With r2SCAN+rVV10 with HSE06 band edges, we obtain for N_Te in indium monotelluride (space group R3m) (lattice site 3a (0 0 0.28), growth environment most favourable for its incorporation) a defect formation energy at the valence band maximum (q = 0) of 2.62 eV and a defect formation energy at the valence band maximum (q = -1) of 2.69 eV.
Calculations on Ru_i in cubic dysprosium(III) oxide (defect formation energy minimized over growth conditions) with r2SCAN with HSE06 band edges (remark: further charges may be stable) yield a defect formation energy at the valence band maximum (q = -2) of 14.76 eV.